Calculations on AcAgS2 [P2_1/c] with r²SCAN yield a 4d orbital population per Ag atom (occupied states) of 9.8, a centre of gravity of the occupied Ag 4d states with respect to the top of the valence band of -3.44 eV, a 6d orbital population per Ac atom (occupied states) of 1.8, a 5f orbital population per Ac atom (occupied states) of 0.5, a centre of gravity of the occupied Ac 5f states with respect to the top of the valence band of -2.67 eV and a 3p orbital population per S atom (occupied states) of 4.7.
With r²SCAN, we obtain for TiFe12 [I4/mmm] a mean atomic volume of 12.6 Å³ per atom.
With r²SCAN, we obtain for Li4RhSiO6 [C2] a Si–O nearest-neighbor distance of 1.79 Å, a Rh–O nearest-neighbor distance of 1.95 Å and a Li–O nearest-neighbor distance of 2.01 Å.
Calculations on La2MgPt2Al3 [Cm] with r²SCAN yield a N_5d(EF) of La in states/(eV·La atom) of 1.34, a N_4f(EF) of La in states/(eV·La atom) of 0.092, a N_5d(EF) of Pt in states/(eV·Pt atom) of 0.21 and a N_3p(EF) of Al in states/(eV·Al atom) of 0.64.